Simulation summary

FeBe2Al4 (#65) / r²SCAN / V/N 12.8 Å³ per atom